{"formula": "monoclinic Sn3InPt2Ca2", "sg": "Cm", "xc": "r2SCAN", "L*": 78, "CIELAB a*": -1, "CIELAB b*": -1, "CIELAB chroma": 1}
{"formula": "orthorhombic YbCmTe3", "sg": "Cmcm", "xc": "r2SCAN+rVV10", "average QTAIM charge of Yb [e]": 1.59, "mean net atomic charge of curium from Bader analysis [e]": 1.64, "average QTAIM charge of Te [e]": -1.08}
{"formula": "orthorhombic Co5PaP2", "sg": "Immm", "xc": "r2SCAN", "μ_Pa [Bohr magnetons]": -0.19}
{"formula": "tetragonal Pt4Pd3Cr", "sg": "I4/mmm", "xc": "r2SCAN", "volume dependence of the magnetic moment, ∂ln m/∂ln V": 0.95, "bulk modulus of elasticity [GPa]": 220}
{"formula": "triclinic Mn6O5F7", "sg": "P1", "xc": "r2SCAN+U", "largest sphere-integrated spin magnetisation [Bohr magnetons]": 4.06}
{"formula": "tetragonal Zn9AgCo2", "sg": "P4/mmm", "xc": "r2SCAN", "ρλ product along the least favorable axis [×10⁻¹⁶ Ω m²]": 39.1}
{"formula": "AuSn2Bi", "sg": "Cmcm", "xc": "r2SCAN+rVV10", "Bi 6s orbital occupancy per atom": 1.8, "occupied Bi 6s band center relative to the Fermi level [eV]": -10.90, "Bi 6p orbital occupancy per atom": 3.1, "occupied Bi 6p band center relative to the Fermi level [eV]": -2.63}
{"formula": "tetragonal AuY2Sb4", "sg": "P-4m2", "xc": "r2SCAN+rVV10", "unscreened free-carrier plasma energy ħω_p [eV]": 5.15, "minimum principal-axis bare plasma energy ħω_p,min [eV]": 2.76, "lowest plasmon energy [eV]": 14.50, "solar absorptance α_s (opaque) [%]": 41, "visible light transmittance of a 10 nm film [%]": 32, "hyperbolic bandwidth [eV]": 0.00}
{"formula": "Sc6MgHf", "sg": "P4/mmm", "xc": "r2SCAN", "Sc 3d orbital occupancy per atom": 1.9, "occupied Sc 3d band center relative to the Fermi level [eV]": -0.90, "Hf 5d orbital occupancy per atom": 3.3, "occupied Hf 5d band center relative to the Fermi level [eV]": -0.94}
{"formula": "hexagonal NbTiGeC", "sg": "P-6m2", "xc": "r2SCAN", "mean interband ε″ (800–2500 nm)": 31}
{"formula": "rhombohedral PuMn2Ba2N6", "sg": "R-3m", "xc": "r2SCAN", "total magnetic moment per atom [μB per atom]": 0.0}
{"formula": "triclinic Na2LiP3O9·4H2O", "sg": "P-1", "xc": "HSE06", "theoretical E_g [eV]": 7.1}
{"formula": "orthorhombic Ru5Sc2B4", "sg": "Pbam", "xc": "r2SCAN", "mean interband ε″ (800–2500 nm)": 17}
{"formula": "monoclinic KRbSb2S4", "sg": "C2", "xc": "r2SCAN+rVV10", "V_zz at the Rb nucleus [×10²¹ V/m²]": 3.79, "EFG asymmetry (Rb)": 0.51, "magnitude of C_Q(Rb) [MHz]": 12.2, "highest pure quadrupole resonance frequency of rubidium [MHz]": 6.38, "V_zz at the K nucleus [×10²¹ V/m²]": 1.32, "EFG asymmetry (K)": 0.52}
{"formula": "orthorhombic Rh5NbSc2", "sg": "Pbam", "xc": "r2SCAN", "mean Bader basin volume V_Bader of Sc [Å3]": 9.6, "mean Bader basin volume V_Bader of Nb [Å3]": 12.7, "mean Bader basin volume V_Bader of Rh [Å3]": 18.6}
{"formula": "tetragonal FeY2", "sg": "I4/mmm", "xc": "r2SCAN+rVV10", "λ_dip (reflectance) [nm]": 390, "R_min at the reflectivity dip [%]": 40}
{"formula": "cubic IrHfSr2O6", "sg": "Fm-3m", "xc": "r2SCAN", "V/N [Å^3/atom]": 13}
{"formula": "tetragonal Pd2RhMo", "sg": "P4mm", "xc": "r2SCAN", "Mo–Rh nearest-neighbor distance [Å]": 2.64, "closest Pd–Pd contact distance [Å]": 2.75}
{"formula": "monoclinic Bi2Na3SbS6", "sg": "C2/m", "xc": "r2SCAN", "V_zz at the Bi nucleus [×10²¹ V/m²]": 3.56, "EFG asymmetry (Bi)": 0.07, "magnitude of C_Q(Bi) [MHz]": 36.3, "highest pure quadrupole resonance frequency of bismuth [MHz]": 6.04, "V_zz at the Sb nucleus [×10²¹ V/m²]": 1.49, "EFG asymmetry (Sb)": 0.48}
{"formula": "Ba3MgSi2O8", "sg": "P-3", "xc": "r2SCAN shifted to the HSE06 gap", "direct optical absorption onset E_onset at 1 μm⁻¹ [eV]": 6.82, "theoretical blueshift of the absorption onset from the bandgap [eV]": 0.21, "direct optical absorption onset E_onset at 10 μm⁻¹ [eV]": 7.28, "direct absorption coefficient at 589 nm [per μm]": 0.00, "limiting efficiency of a 0.5-micrometre-thick solar cell based on the direct absorption spectrum [%]": 0.0}
{"formula": "tetragonal Ga4RuY2Ge2", "sg": "I4/mmm", "xc": "r2SCAN", "magnitude of C_Q(Ge) [MHz]": 11.7, "highest pure quadrupole resonance frequency of germanium [MHz]": 1.95}
{"formula": "Sc3Ru2Ag", "sg": "P4/mmm", "xc": "r2SCAN", "hyperbolic bandwidth [eV]": 0.00, "mean interband ε″ (800–2500 nm)": 32}
{"formula": "monoclinic OsRb2Br4F2", "sg": "C2/m", "xc": "r2SCAN+rVV10", "largest sphere-integrated spin magnetisation [Bohr magnetons]": 0.96}
{"formula": "orthorhombic InLaBa2O5", "sg": "Cmc21", "xc": "r2SCAN", "elastic shear modulus [GPa]": 35.1, "Young's modulus of elasticity [GPa]": 92.3, "Poisson's coefficient ν": 0.31, "mass density [g/cc]": 6.39, "bulk modulus of elasticity [GPa]": 75.2, "Ranganathan–Ostoja-Starzewski anisotropy index": 0.91}